Calculated properties

Calculations on the gas-phase EI fragmentation pathway TiClBr2 + e⁻ → TiBr2 + Cl⁺ + 2e⁻ with r²SCAN-D4//ωB97X-D3(BJ) (remark: not checked against measurements) yield a thermodynamic threshold energy at 0 K of 17.68 eV.

With r²SCAN+SOC + Boltzmann transport with a constant relaxation time, we obtain for PdP3 (palladium triphosphide) in Im-3 (after r2SCAN structural relaxation) (remark: the same calculation in r2SCAN missed its lab check on Hall coefficients for a constant mean free path) a 295 K ordinary Hall coeff. (low field, − for electrons, + for holes) of 5.20 ×10⁻¹⁰ m³/C.